Compound & Case & Theory & Lattice constant a [Å] & Lattice constant c [Å] & Mean distance from the doped site to its 10 nearest neighbours [Å] & Change in volume per atom [%] \\
\hline
B35 iron monogermanide & Ru dopant on a Fe site (Ru$_{\mathrm{Fe}}$), substitution level 1/18 & DFT (PBEsol) & 4.922 & 3.982 & 2.518 & 1.417 \\